[DFT (r2SCAN)] Na-Mg-In-Sn compound Na2Mg5InSn2 (#139): total magnetic moment per atom = 0.00 Bohr magnetons per atom
[DFT (r2SCAN)] Ra3Sc2O6 (radium scandium oxide) (#139): total magnetic moment per atom = 0.00 Bohr magnetons per atom
[DFT (r2SCAN)] Y3Fe2Ge7 (C2/m): total magnetic moment per atom = 0.00 Bohr magnetons per atom
[DFT (r2SCAN)] Mg-Hf-In compound MgHfIn2 (#123): total magnetic moment per atom = 0.00 Bohr magnetons per atom
[DFT (r2SCAN)] BaAlBO4 (#5): total magnetic moment per atom = 0.00 Bohr magnetons per atom
[DFT (r2SCAN)] α-tin monoxide (#129): total magnetic moment per atom = 0.00 Bohr magnetons per atom
[r2SCAN+rVV10] Tl3HoSe3 (thallium holmium selenide) (#11) (remark: 4f moments left out): total magnetic moment per atom = 0.00 Bohr magnetons per atom
[r2SCANh] BaLa7Ti8Sb8O48 (#5) (remark: the magnetic order is undecided): total magnetic moment per atom = 0.01 Bohr magnetons per atom
[r2SCANh] sulvanite Cu3NbTe4: total magnetic moment per atom = 0.00 Bohr magnetons per atom
[r2SCANh] InAsTe3 (#11): total magnetic moment per atom = 0.00 Bohr magnetons per atom
[DFT (r2SCAN)] Ta16AlC8As7 (#187): total magnetic moment per atom = 0.00 Bohr magnetons per atom
[HSE06+D3] InGa3Sb4 (indium gallium antimonide) (#215): total magnetic moment per atom = 0.00 Bohr magnetons per atom
[DFT (r2SCAN)] Fe-Co compound Fe2Co13 (#12): total magnetic moment per atom = 1.95 Bohr magnetons per atom
[DFT (r2SCAN)] pyrochlore In2Ru2O7 (remark: the magnetic order is undecided): total magnetic moment per atom = 0.00 Bohr magnetons per atom
[DFT (r2SCAN)] Cu2GaBS4 (#82): total magnetic moment per atom = 0.00 Bohr magnetons per atom
[DFT (r2SCAN)] Sc3Zr5N8 (scandium zirconium nitride) (#166): total magnetic moment per atom = 0.00 Bohr magnetons per atom